1. amorphous SiO2 with 4.1 OH per nm², etch step (*O)SiF3 + HCOOH(g) → *OH + SiF3(OCHO)(g) (HCOOH breaking the last Si-O back bond; once the site has reacted with 2 HF), at the Si that starts bonded to F at 1.56, F at 1.57, F at 1.57 and O at 1.60 Å, whose 1.60 Å bond breaks, 1.45 nm² cell: RPBE//r²SCAN+rVV10 (remark: r2SCAN+rVV10 missed its lab check on barriers; a higher saddle may lie on the way; one patch of a glass that a learned potential made; one site of one small amorphous model; the saddle covers only a later part of the step; the saddle covers only part of the step; the surface is metastable, as it has a lower form) ΔE‡_rev (adsorbed products → TS) 0.26 eV
2. Si(110), with one H on each top Si atom, after adsorbing 0.8 HCl per nm², 1.25 nm² cell: r²SCAN+rVV10 (remark: a rebuilt layer, which a real surface needn't reach; from a provisional projection) arithmetic mean of the Cl-Si ICOHP over added Cl atoms bonded to 1 Si -6.64 eV, ICOBI-derived mean bond order of Cl–Si bonds formed by added Cl having 1 Si in the first coordination shell 0.84
3. gaseous BrF2⁺, singlet, cation of: bromine difluoride: ωB97X-D3(BJ) harmonic wavenumber of normal mode 1 of 3 in order of increasing frequency 290 1/cm, harmonic wavenumber of normal mode 2 of 3 in order of increasing frequency 791 1/cm, harmonic wavenumber of normal mode 3 of 3 in order of increasing frequency 801 1/cm
4. the reaction TaBr5* + Al* → TaBr4* + AlBr* on Al-terminated Al3Ta(110): rev-vdW-DF2 (remark: this method missed its lab check; the saddle has no imaginary mode on a rigid slab; a lower path, on which other bonds change too, may exist; further bonds break past the saddle) ΔE‡ from the separately adsorbed reactants 0.57 eV